Task: estimate the r2SCAN meta-GGA result for KSrOsO4 (P4/nmm).
Answer: maximum atomic magnetic moment μ_max 1.05 μ_B, magnetization 0.00 T and energy gain of the FM state over the most stable alternative spin configuration -165 meV per magnetic atom

Q: What does r2SCAN meta-GGA give for Mn4Fe5Co (P4mm)?
A: The maximum atomic magnetic moment μ_max is 3.71 μ_B, the magnetization is 0.00 T and the unsigned degree of spin polarisation at E_F is 0.0 %.

Task: estimate the r²SCAN+U result for Y3UO6 (R-3) (remark: the magnetic order is undecided).
Answer: maximum atomic magnetic moment μ_max 2.37 μ_B, magnetization 0.22 T, unsigned degree of spin polarisation at E_F 90 % and energy gain of the FM state over the most stable alternative spin configuration 1 meV per magnetic atom

Q: What does r²SCAN+rVV10 give for K2CrCl4 (P4/mmm)?
A: The maximum atomic magnetic moment μ_max is 3.31 μ_B, the magnetization is 0.00 T and the energy gain of the FM state over the most stable alternative spin configuration is -38 meV per magnetic atom.

Q: What does r2SCAN meta-GGA give for BaRuO4 (P21)?
A: The maximum atomic magnetic moment μ_max is 0.81 μ_B, the magnetization is 0.00 T and the energy gain of the FM state over the most stable alternative spin configuration is -3 meV per magnetic atom.

Task: estimate the r2SCAN meta-GGA result for Sr3FeMoO7 (I4mm).
Answer: maximum atomic magnetic moment μ_max 3.71 μ_B, magnetization 0.03 T, unsigned degree of spin polarisation at E_F 85 % and energy gain of the FM state over the most stable alternative spin configuration -180 meV per magnetic atom

Q: What does r2SCAN meta-GGA give for HfPtGa (F-43m)?
A: The maximum atomic magnetic moment μ_max is 0.19 μ_B, the magnetization is 0.14 T, the unsigned degree of spin polarisation at E_F is 56 % and the energy gain of the FM state over the most stable alternative spin configuration is 9 meV per magnetic atom.

Task: estimate the r2SCAN meta-GGA result for KCoS2 (P21/c).
Answer: maximum atomic magnetic moment μ_max 2.11 μ_B, magnetization 0.00 T, unsigned degree of spin polarisation at E_F 0.0 % and energy gain of the FM state over the most stable alternative spin configuration -185 meV per magnetic atom

Q: What does HSE06 hybrid DFT give for VCl2 (Pmma)?
A: The maximum atomic magnetic moment μ_max is 2.38 μ_B and the magnetization is 0.00 T.

Q: What does r2SCAN meta-GGA give for KCrP2Se7 (C2)?
A: The maximum atomic magnetic moment μ_max is 2.86 μ_B, the magnetization is 0.00 T and the energy gain of the FM state over the most stable alternative spin configuration is -5 meV per magnetic atom.

Task: estimate the DFT (PBE) result for RbVCl3 (P63/mmc).
Answer: maximum atomic magnetic moment μ_max 2.25 μ_B, magnetization 0.00 T and energy gain of the FM state over the most stable alternative spin configuration -208 meV per magnetic atom
When RbVCl3 (P63/mmc) is measured, the ordered moment is 2.3 μB (for V, extrapolated to 0 K).

Q: What does r2SCAN meta-GGA give for CaTcO3 (R-3c)?
A: The maximum atomic magnetic moment μ_max is 1.51 μ_B, the magnetization is 0.00 T and the energy gain of the FM state over the most stable alternative spin configuration is -278.3 meV per magnetic atom.